{"compound": "interstitial H in amorphous In-Ga-Zn oxide (In:Ga:Zn = 1:2:1)", "system": "mean over sites", "method": "DD-PBE0", "remark": "a learned potential made the glass; not checked against measurements; some of its traps are shallow in r2SCAN, and may ionise in a larger cell", "relative energy of OH beside two trapped electrons with respect to the hydride (q = -1) [eV]": -0.24}
{"compound": "hydrogen interstitial (H_i) in a-InGaZnO4 quenched at a rate of 270 K/ps", "system": "site-averaged", "method": "DFT-HSE06", "remark": "a learned potential made the glass; not checked against measurements; some of its traps are shallow in r2SCAN, and may ionise in a larger cell", "relative energy of OH beside two trapped electrons with respect to the hydride (q = -1) [eV]": -0.49}
{"compound": "H interstitial in amorphous In-Ga-Zn-O (In:Ga:Zn = 10:1:1)", "system": "site-averaged", "method": "DFT-HSE06", "remark": "a learned potential made the glass; not checked against measurements; some of its traps are shallow in r2SCAN, and may ionise in a larger cell", "relative energy of OH beside two trapped electrons with respect to the hydride (q = -1) [eV]": -0.37}
{"compound": "interstitial H in amorphous In-Ga-Zn oxide (In:Ga:Zn = 1:1:4)", "system": "mean over sites", "method": "HISS", "remark": "a learned potential made the glass; not checked against measurements; some of its traps are shallow in r2SCAN, and may ionise in a larger cell", "relative energy of OH beside two trapped electrons with respect to the hydride (q = -1) [eV]": -0.34}
{"compound": "interstitial H in non-crystalline In-Zn oxide of metal ratio In:Zn = 1:5", "system": "site-averaged", "method": "DD-PBE0", "remark": "a learned potential made the glass; not checked against measurements; some of its traps are shallow in r2SCAN, and may ionise in a larger cell", "relative energy of OH beside two trapped electrons with respect to the hydride (q = -1) [eV]": -0.18}
{"compound": "interstitial H in amorphous In-Ga oxide (In:Ga = 3:1)", "system": "mean over sites", "method": "DD-PBE0", "remark": "a learned potential made the glass; not checked against measurements; some of its traps are shallow in r2SCAN, and may ionise in a larger cell", "relative energy of OH beside two trapped electrons with respect to the hydride (q = -1) [eV]": -0.51}
{"compound": "interstitial H in non-crystalline In-Ga oxide of metal ratio In:Ga = 1:2", "system": "site-averaged", "method": "HSE06 (relaxed in HSE06)", "remark": "a learned potential made the glass; not checked against measurements; some of its traps are shallow in r2SCAN, and may ionise in a larger cell", "relative energy of OH beside two trapped electrons with respect to the hydride (q = -1) [eV]": -0.34}
{"compound": "hydrogen interstitial (H_i) in amorphous Ga2O3", "system": "site-averaged", "method": "HISS", "remark": "a learned potential made the glass; not checked against measurements; some of its traps are shallow in r2SCAN, and may ionise in a larger cell", "relative energy of OH beside two trapped electrons with respect to the hydride (q = -1) [eV]": -0.03}
{"compound": "H interstitial in amorphous In-Ga-Zn-O (In:Ga:Zn = 5:1:3)", "system": "site-averaged", "method": "DFT-HSE06", "remark": "a learned potential made the glass; not checked against measurements; some of its traps are shallow in r2SCAN, and may ionise in a larger cell", "relative energy of OH beside two trapped electrons with respect to the hydride (q = -1) [eV]": -0.53}
{"compound": "H interstitial in amorphous In-Ga-Zn-O (In:Ga:Zn = 3:1:1)", "system": "site-averaged", "method": "DFT-r2SCAN", "remark": "a learned potential made the glass; not checked against measurements; some of its traps are shallow in r2SCAN, and may ionise in a larger cell", "relative energy of OH beside two trapped electrons with respect to the hydride (q = -1) [eV]": -0.40}
{"compound": "H interstitial in amorphous In-Ga-Zn-O (In:Ga:Zn = 2:1:2)", "system": "site-averaged", "method": "DFT-r2SCAN", "remark": "a learned potential made the glass; not checked against measurements; some of its traps are shallow in r2SCAN, and may ionise in a larger cell", "relative energy of OH beside two trapped electrons with respect to the hydride (q = -1) [eV]": -0.45}
{"compound": "interstitial H in non-crystalline Ga-Zn oxide of metal ratio Ga:Zn = 1:1", "system": "site-averaged", "method": "HSE06 (relaxed in HSE06)", "remark": "a learned potential made the glass; not checked against measurements; some of its traps are shallow in r2SCAN, and may ionise in a larger cell", "relative energy of OH beside two trapped electrons with respect to the hydride (q = -1) [eV]": -0.16}
{"compound": "interstitial H in amorphous In-Zn oxide (In:Zn = 1:2)", "system": "mean over sites", "method": "DFT-r2SCAN", "remark": "a learned potential made the glass; not checked against measurements; some of its traps are shallow in r2SCAN, and may ionise in a larger cell", "relative energy of OH beside two trapped electrons with respect to the hydride (q = -1) [eV]": -0.22}
{"compound": "interstitial H in non-crystalline In-Zn oxide of metal ratio In:Zn = 5:1", "system": "site-averaged", "method": "HSE06 (relaxed in HSE06)", "remark": "a learned potential made the glass; not checked against measurements; some of its traps are shallow in r2SCAN, and may ionise in a larger cell", "relative energy of OH beside two trapped electrons with respect to the hydride (q = -1) [eV]": -0.55}
{"compound": "H interstitial in amorphous In-Ga-Zn-O (In:Ga:Zn = 2:1:1)", "system": "site-averaged", "method": "HISS", "remark": "a learned potential made the glass; not checked against measurements; some of its traps are shallow in r2SCAN, and may ionise in a larger cell", "relative energy of OH beside two trapped electrons with respect to the hydride (q = -1) [eV]": -0.32}
{"compound": "interstitial H in amorphous In-Ga-Zn oxide (In:Ga:Zn = 1:1:2)", "system": "mean over sites", "method": "DFT-r2SCAN", "remark": "a learned potential made the glass; not checked against measurements; some of its traps are shallow in r2SCAN, and may ionise in a larger cell", "relative energy of OH beside two trapped electrons with respect to the hydride (q = -1) [eV]": -0.39}